DFT results

InGaZnO₄ in the amorphous state, O atom (of a hydroxyl; neighbours Ga at 1.89 Å (which has 4 O), Ga at 1.92 Å (4 O); H at 1.003 Å; 1.0 Å from the defect) at interstitial H (charge -1; as a hydroxyl; nearest metals Ga at 2.3 Å, In at 2.4 Å, Ga at 2.4 Å, Ga at 2.6 Å and In at 3.0 Å)
functional: LAK on r²SCAN geometries
remark: such values missed their lab check; a learned potential made the glass; metals trap two of the electrons, and in HSE06 such forms are almost never as stable as charge +1; includes a lasting rearrangement of the glass
C_Q(¹⁷O): 5.02 MHz
quadrupolar asymmetry parameter ηQ: 0.74